Calculated properties

Formula & Symmetry & System & Method & Result \\
\hline
rhombohedral Ti$_{2}$CoAl$_{3}$ & R$\bar{3}$m & at p = 2 GPa & r2SCAN & lattice parameter a 5.043 Å; c 11.76 Å; ρ$_{calc}$ 4.530 g/cm³; ⟨d$_{NN}$⟩ 2.572 Å; minimum first-shell distance around Co 2.442 Å; largest Co–ligand distance in the first coordination shell 2.442 Å \\
tetragonal SrAuZnGa$_{2}$ & I$\bar{4}$m2 & - & r2SCAN & lattice parameter a 4.423 Å; c 10.63 Å; ρ$_{calc}$ 7.818 g/cm³; ⟨d$_{NN}$⟩ 2.748 Å \\